Computed values

reaction Hf(NH2)CpCl* → HfCp(NH)Cl* + H* on Hf/N-terminated HfN(100) / rev-vdW-DF2 (remark: this method puts whole depositions too far uphill) / ΔE_rxn (species adsorbed separately) -0.36 eV
H-terminated Si(110) (one H per surface Si atom), etch step (*Si)(*SiH)2Si• + Cl2(g) → (*Si)(*SiH)2SiCl + Cl(g) (the dangling bond taking Cl from Cl2), 1.25 nm² cell / RPBE//r2SCAN+rVV10 (remark: not checked against measurements; other bonds change too; without the halogen atom's spin-orbit coupling) / ΔE_rxn with reactants and products at infinite separation -1.20 eV / E(adsorbed products) − E(separated reactants) -2.67 eV
AlH(CH3)2* dissociation into Al(CH3)2* and H* on Al-terminated Al3Ta(110) with 17.9 preadsorbed Ta atoms per nm², 1.4 nm² cell / rev-vdW-DF2 (remark: this method puts whole depositions too far uphill; it may split as it lands) / ΔE_rxn (species adsorbed separately) -0.59 eV
reaction Ni(tmeda)Cl* → Ni(tmeda)* + Cl* on Al-terminated NiAl(100), tmeda: tetramethylethylenediamine / optB88-vdW//rev-vdW-DF2 (remark: this method puts whole depositions too far uphill) / ΔE_rxn (species adsorbed separately) -0.11 eV
otherwise clean AlAs(110), reaction CH3* + H* → CH4(g) (recombinative desorption) at two top atoms that face each other across a trough (Al-CH3 and As-H), 1.36 nm² cell / r2SCAN+rVV10 (remark: not checked against measurements) / reaction energy to the separated products -0.38 eV / energy change to the adsorbed products, before desorption -0.58 eV / desorption energy of the gas-phase product 0.20 eV
reaction HI* → H* + I* on Mo(110) precovered with 2.3 acac per nm², 1.75 nm² cell, acac: acetylacetonate / optB88-vdW//rev-vdW-DF2 (remark: not checked against measurements; the layer rearranges into a higher form than its reference, and a lower one may exist; the layer has a lower arrangement that the search missed) / ΔE_rxn (species adsorbed separately) -2.57 eV
dissociation of adsorbed SiH3Cl into SiH2Cl* and H* on Si-terminated WSi2(112) (tetragonal phase) bearing 4.0 N(CH3)2 per nm², 1.24 nm² cell / r2SCAN+rVV10//rev-vdW-DF2 (remark: not checked against measurements) / ΔE_rxn (species adsorbed separately) -0.75 eV
glassy Al2SiO5, reaction Al-O + HBr → Al-Br + H-O of one molecule with one Al-O bond, mean over 3 typical bonds / PBE0-D3(BJ) on r2SCAN+rVV10 geometries (remark: the same calculation in r2SCAN+rVV10 missed its lab check on reaction energies; a learned potential made the glass; the search is unsure in glasses with a metal; many such bonds gave no path; at some sites the attacked bond doesn't fully break; at some sites the search may have missed a lower form) / ΔE_r with respect to the isolated gas molecule and the empty glass host (exothermic if < 0) 1.01 eV
reaction Mo((CH3)3CN)2(N(CH3)2)2* → Mo((CH3)3CN)(N(CH3)2)2* + (CH3)3CN* on Mo/Si-terminated tetragonal MoSi2(110) / optB88-vdW//rev-vdW-DF2 (remark: this method puts whole depositions too far uphill) / ΔE_rxn (species adsorbed separately) -1.78 eV
decomposition of surface-bound HCOOH to surface-bound COOH and H on Ir(111) with 2.9 coadsorbed PF3 per nm², 1.03 nm² cell / RPBE//rev-vdW-DF2 (remark: not checked against measurements) / ΔE_rxn (species adsorbed separately) -0.63 eV
SiH3CH3* → CH3* + SiH3* on the Ni/Si-terminated NiSi(010) surface (b < a < c) / RPBE//rev-vdW-DF2 (remark: not checked against measurements; a pose with a barely broken bond is lower) / ΔE_rxn (species adsorbed separately) -0.38 eV
otherwise H-covered 3C-SiC(001)-2×1, reaction PH2* → PH* + H* (decomposition of an adsorbed fragment; the group's H moves to a surface Si atom that is bonded to its site) at the two atoms of one dimer (Si-PH2 and bare Si), 1.52 nm² cell / r2SCAN+rVV10 (remark: not checked against measurements; the reference surface relaxed to a lower form) / reaction energy -0.29 eV
reaction Ti(CH3)Cl3* + SiH3* → Ti(CH3)Cl2* + SiH3Cl* on the Si/Ti-terminated Ti5Si3(0001) surface / RPBE//rev-vdW-DF2 (remark: this method puts whole depositions too far uphill; the program warned about an electronic state) / ΔE_rxn (species adsorbed separately) -0.30 eV
H-terminated Ge(111) (one H per surface Ge atom), etch step (*Ge)GeCl3 → *GeCl + GeCl2(g) (GeCl2 leaving), 1.25 nm² cell / r2SCAN+rVV10 (remark: not checked against measurements) / energy change to the adsorbed products prior to desorption 0.60 eV
the reaction CCHCH2O* → CCHCHO* + H* on Pt(111) / r2SCAN+rVV10//rev-vdW-DF2 (remark: not checked against measurements) / ΔE_rxn (species adsorbed separately) -0.69 eV
reaction Al(N(CH3)2)2(Me-amd)* → Al(N(CH3)2)(Me-amd)* + N(CH3)2* on Al/Cu-terminated η2-CuAl(001) (axes b < c < a), Me-amd: N,N'-dimethylacetamidinate / RPBE//rev-vdW-DF2 (remark: this method puts whole depositions too far uphill) / ΔE_rxn (species adsorbed separately) -0.03 eV
(111)-oriented gold with a clean surface, etch step ClF3(g) → ClF2 (on 2 Au) + F (on 2 Au) (ClF3 breaking its Cl-F bond), 1.16 nm² cell / r2SCAN+rVV10 (remark: not checked against measurements) / reaction energy from the separated reactants to the product -3.10 eV
CH3F* → CH3* + F* step on the (101) face of Al/Cu-terminated θ-CuAl2 / rev-vdW-DF2 (remark: not checked against measurements) / ΔE_rxn (species adsorbed separately) -2.18 eV
Si2H6* → SiH3SiH2* + H* step on a CoSi(100) slab with Co/Si termination and 1.3 iPr-amd per nm² already adsorbed, 1.56 nm² cell, iPr-amd: N,N'-diisopropylacetamidinate / optB88-vdW//rev-vdW-DF2 (remark: not checked against measurements; it may split as it lands) / ΔE_rxn (species adsorbed separately) -0.51 eV
HCO(ads) → CH(ads) + O(ads) on RuAl(110) with mixed Al/Ru termination / rev-vdW-DF2 (remark: not checked against measurements) / ΔE_rxn (species adsorbed separately) -0.86 eV
the reaction cyclo[CH(SiI2)CHCHCHCH]* → cyclo[CH(SiI)CHCHCHCH]* + I* on Si-terminated ZrSi2(021) (axes c < a < b) / r2SCAN+rVV10//rev-vdW-DF2 (remark: not checked against measurements) / ΔE_rxn (species adsorbed separately) -1.19 eV
dissociation of adsorbed cyclo[C(CH3)(SiH3)CHCHCHCH] into adsorbed MeCp and adsorbed SiH3 on Si-terminated HfSi(210), with axes b < c < a / RPBE//rev-vdW-DF2 (remark: not checked against measurements) / ΔE_rxn (species adsorbed separately) -0.74 eV
dissociation of adsorbed HCOOH to adsorbed HCOO and H on Rh(111) with 1.3 preadsorbed acetylacetonate ligands per nm², 1.57 nm² cell, acac: acetylacetonate / RPBE//rev-vdW-DF2 (remark: not checked against measurements) / ΔE_rxn (species adsorbed separately) -0.45 eV
bare α-Al2O3(1-102), etch step *OH + *OH → *O + H2O(g) (H2O forming from OH and a neighbouring OH; once the site has reacted with 2 HBr), 1.22 nm² cell / RPBE//r2SCAN+rVV10 (remark: not checked against measurements; the initial surface may have a lower form) / ΔE_rxn (to separated products) 2.19 eV / energy change to the adsorbed products prior to desorption 1.16 eV
amorphous GeO2, reaction Ge-O + HBr → Ge-Br + H-O of one molecule with one Ge-O bond, at one 1.74 Å bond picked as typical, with the attacked Ge bonded to 4 O, and the leaving O to 2 Ge at an angle of 127° to the bond / rev-vdW-DF2 on r2SCAN+rVV10 geometries (remark: the same calculation in r2SCAN+rVV10 missed its lab check on reaction energies; a learned potential made the glass; the attacked bond doesn't fully break) / ΔE_r with respect to the isolated gas molecule and the empty glass host (exothermic if < 0) 0.35 eV
(100)-oriented NiO with a clean surface, etch step *OH + *OH → *O + H2O(g) (H2O forming from OH and a neighbouring OH; once the site has reacted with 2 HBr), 1.38 nm² cell / HSE06-D3(BJ)//r2SCAN+rVV10 (remark: not checked against measurements; no Hubbard U; the initial surface may have a lower form) / reaction energy with the products still adsorbed 1.39 eV
Ta(110) with 0.8 Br per nm² on its terrace, etch step *TaBr3 + *Br → TaBr4(g) (the Ta is an adatom, and takes Br from the terrace), 1.23 nm² cell / r2SCAN+rVV10 (remark: not checked against measurements; the open-shell product is less sure) / reaction energy including product desorption 6.54 eV / product desorption energy from the most stable adsorption geometry found 6.03 eV
(10-10) surface of ruthenium carrying 1.1 O per nm² on the terrace, etch step *RuO2 + *O → RuO3(g) (the Ru is an adatom, and takes O from the terrace), 0.92 nm² cell / r2SCAN+rVV10 (remark: not checked against measurements; its electronic state is in doubt; r2SCAN+rVV10's magnetism here may be an artefact) / reaction energy including product desorption 7.58 eV / reaction energy with the products still adsorbed 0.64 eV / product desorption energy 6.93 eV
hydrogenated amorphous silicon-carbon alloy (a-SiC:H) with 42 at.% H (model composition Si40C44H60), reaction Si-CH3 + H2S → Si-SH + CH4 of one molecule with one Si-CH3 bond, mean over 3 typical bonds / r2SCAN+rVV10 (remark: this method missed its lab check on reaction energies; the glass is a bond-switching model) / ΔE_rxn (vs. free molecule + empty glass, by-product removed to the gas phase, negative = favourable) -0.87 eV
reaction Ni(tmeda)(CH3)Cl* + H* → Ni(tmeda)Cl* + CH4* on Al-terminated Ni2Al3(10-11), tmeda: tetramethylethylenediamine / optB88-vdW//rev-vdW-DF2 (remark: this method puts whole depositions too far uphill; a bond is so stretched that an adsorbate may be little more than its pieces) / ΔE_rxn (species adsorbed separately) -0.30 eV
otherwise clean GaP(110), reaction Cl* + H* → HCl(g) (recombinative desorption) at two top atoms that face each other across a trough (Ga-Cl and P-H), 1.25 nm² cell / r2SCAN+rVV10 (remark: not checked against measurements) / reaction energy to the separated products 1.39 eV / energy change to the adsorbed products, before desorption 1.02 eV / desorption energy of the gas-phase product 0.37 eV
AlH(CH3)2(ad) → Al(CH3)2(ad) + H(ad) on Al/Ir-terminated IrAl(110) precovered with 7.8 × 10¹⁴ Cl atoms/cm², 1.02 nm² cell / RPBE//rev-vdW-DF2 (remark: this method puts whole depositions too far uphill; an adsorbed state may be short-lived; it may split as it lands) / ΔE_rxn (species adsorbed separately) -0.86 eV